First-principles data

4H-SiC (P63mc), Hg on Si's site, 4H polytype, charge +1, spin 3/2, on the hexagonal site of Si, about C3v symmetry, nucleus: Hg with 4 C at 2.18 to 2.19 Å, part of the defect, 2.18 Å from the atom with the most spin by DD-PBE0 on HSE06 geometries → net spin on the atom (in its Voronoi cell) 0.300 electrons
MoCo2B4 (Immm) by PBEsol + Boltzmann transport (remark: the same calculation in r2SCAN missed its lab check) → electron mean free path at 295 K, as ρλ over the phonon-limited resistivity (along a) 13.6 nm, electron mean free path at 295 K, as ρλ over the phonon-limited resistivity (along b) 13.4 nm, electron mean free path at 295 K, as ρλ over the phonon-limited resistivity (along c) 15.6 nm, current-weighted electron mean free path at 295 K (along a) 15.6 nm, current-weighted electron mean free path at 295 K (along b) 15.0 nm, current-weighted electron mean free path at 295 K (along c) 16.9 nm
HF-mediated Ge–O bond cleavage in Ge(GeH3)(OH)2–OGeH3 in water, a cluster model of germanium's native oxide, microsolvated by 3 extra waters, 1 mol/L etchant, associative route by r2SCAN-D4/SMD//B3LYP-D4 (remark: this method missed its lab check; in ωB97M-V/SMD it lies below a neighboring minimum, so is no barrier from that side) → Gibbs energy of the second transition state relative to the separated reactants (2 H transfers, 25 °C) 33.6 kJ/mol, Gibbs energy of the third transition state relative to the separated reactants (H transfer, 25 °C) 33.9 kJ/mol
sixth intermediate in the aqueous cleavage of the Si-N bond of SiF2-NH in the ring SiF2NH(SiH2NH)2 (a cluster model of silicon nitride) by water (helped by H3PO4), 3 further explicit waters, etchant at 1 mol/L, associative path; at this point: adduct by B3LYP-D4/C-PCM → Si-N distance (bond to the leaving group) 1.724 Å, Si-O distance (new bond) 1.662 Å, angle between the new bond and the bond to the leaving group 124 degrees
near-interface Ga dangling bond (N3 backbonds) + OH, SiO2 on polar Al0.25Ga0.75N, in Al0.25Ga0.75N, 0.6 Å from the metal-polar Al0.25Ga0.75N(0001)/SiO2 interface (no. 1) by HSE06 (remark: one site in one model) → net spin moment (charge state +1) 1 μB, largest Hirshfeld spin of one atom, on O (charge state +1) 0.44 μB
a-InGaZnO (In:Ga:Zn = 1:3:2), random atom, no defects by HSE06 ΔSCF on r2SCAN geometries (remark: not checked against measurements; a learned potential made the glass) → core-level Ga 2p binding-energy shift (relative to its element's mean in the defect-free film, mean over 16 sites) -0.05 eV, core-level Ga 2p binding-energy shift (relative to its element's mean in the defect-free film, lowest of 16 sites) -0.56 eV, core-level Ga 2p binding-energy shift (relative to its element's mean in the defect-free film, highest of 16 sites) 0.34 eV, scatter (1σ) of the core-level Ga 2p binding-energy shift (over 16 sites) 0.22 eV, core-level Ga 2p binding-energy shift (relative to its element's mean in the defect-free film, mean over the 13 sites where it's bonded to 4 O) -0.04 eV, core-level Ga 2p binding-energy shift (relative to its element's mean in the defect-free film, mean over the 3 sites where it's bonded to 5 O) -0.09 eV
oxygen vacancy with an added hydrogen atom near the interface of amorphous Al2O3 deposited on β-Ga2O3(-201), d_int = 3.1 Å (in a-Al2O3, from interface #1) by HISS (remark: one site in one model; the passivant doesn't stay bonded at the defect; includes a wider rearrangement of the stack; its depth differs with its charge; the same calculation in HSE06 missed its lab check) → transition level above valence band of β-Ga2O3 (+3/+1) 4.00 eV
Ru(0001)-(2×2) with 0.25 ML of O in hcp sites, Nb atom (bonded to 5 Cl, and to O of the surface) of intact adsorbed NbCl5, adsorption density 0.99 nm⁻² by r2SCAN+rVV10 → shortest bond length Nb-Cl 2.32 Å, longest bond length Nb-Cl 2.66 Å, bond length Nb-O (to the surface) 2.04 Å, height above the adsorbate-free surface's top heavy atom 1.6 Å
organosilicate glass (SiCOH) with one methyl group to each Si (modelled as Si22C22O33H66), reaction Si-CH3 + CH3OH → Si-OCH3 + CH4 of one molecule with one Si-CH3 bond, at one 1.84 Å bond picked as typical, with the attacked Si bonded to 3 O and 1 C, and the leaving C to 3 H and 1 Si at angles of 110°, 111° and 113° to the bond, with the molecule beside it, before it reacts by r2SCAN+rVV10 (remark: the glass is a bond-switching model) → Bader charge of the attacked Si 3.15 e, Bader charge of the leaving C -0.76 e, Bader charge of the molecule's O -1.18 e, Bader charge of the transferred H 0.62 e
corundum (Al2O3), hafnium incorporated on the aluminum sublattice adjacent to hafnium incorporated on the aluminum sublattice (HfAl–HfAl), charge +1, spin 1/2, about D3 symmetry, nucleus: Hf with 6 O at 2.01 to 2.15 Å, part of the defect and with the most spin, mean of 2 alike by HSE06 (remark: hardly checked against measurements for such a metal; the orbital term is left out, and may be large; the isotropic part lacks core polarization) → principal ¹⁷⁷Hf hyperfine value (smallest in size) 14.8 MHz, principal ¹⁷⁷Hf hyperfine value (middle in size) 14.8 MHz, principal ¹⁷⁷Hf hyperfine value (largest in size) 30.5 MHz
Br in place of one Ti atom 2.2 Å below the TiN(100) surface by rev-vdW-DF2 (remark: metastable, as a structure with a displaced host atom lies over 1 eV lower) → height of Br above the clean surface's top atoms -2.56 Å, displacement of Br from the lattice site 0.36 Å, distance from Br to the nearest N 2.20 Å, distance from Br to the nearest Ti 2.53 Å, Bader charge of Br -0.19 e, largest displacement of a host atom 0.46 Å
clean (100) facet of ZrN, ordered monolayer of the thiol C8H18S (R-SH → RS* + ½ H2, R = octyl) by optB88-vdW on rev-vdW-DF2 geometries (remark: not checked against measurements; a small difference, which magnifies errors) → reaction energy per added molecule (on going from 3.18 to 3.82 per nm², negative if favourable) -3.1 eV, reaction energy per added molecule (on going from 3.82 to 4.77 per nm², negative if favourable) -2.6 eV
HfC (Fm-3m), boron interstitial migration by r²SCAN (remark: not checked against measurements) → migration barrier for diffusion in three dimensions (without zero-point energy) 0.62 eV, migration barrier for diffusion in three dimensions (with zero-point energy) 0.62 eV
O-site N near the a-SiO2/a-InGaZnO4 interface, at a depth of 6.5 Å in amorphous InGaZnO4 from interface 1, with 1 Ga, 1 In and 1 Zn nearest neighbors by HSE06 (remark: one site in one model; a metastable level; the glass itself may hold the carrier; this method missed its lab check) → transition level above valence band of amorphous InGaZnO4 (0/-1) 1.78 eV, transition level below conduction band of amorphous InGaZnO4 (0/-1) 0.84 eV, transition level above valence band of amorphous SiO2 (0/-1) 2.14 eV, transition level below conduction band of amorphous SiO2 (0/-1) 5.33 eV
hydroxyl-terminated monoclinic HfO2(-111) with 2.3 terminal and 2.3 bridged OH per nm², band of the antisymmetric C-F stretch of CF bonded to C and two F (the lower in wavenumber of 2 such; one mode per cell) at the reacting site after the step OH* + CF3COOH → O2CCF3* + H2O, simulation cell of 1.3 nm² by r2SCAN+rVV10 (remark: such values missed their lab check in r2SCAN+rVV10; the product may have lower forms) → harmonic wavenumber 1133 cm-1, harmonic wavenumber with D in place of H 1132 cm-1
saddle point for breaking the Cd-Se bond of the Cd(OH)(H2O)2-SeH cluster (CdSe model) by the OH⁻ anion in water, 3 further explicit waters, etchant at 1 mol/L, hydrolysis; at this point: Cd-Se breaks by B3LYP-D4/C-PCM → Cd-Se distance (bond to the leaving group) 3.707 Å, magnitude of the imaginary frequency 88 cm-1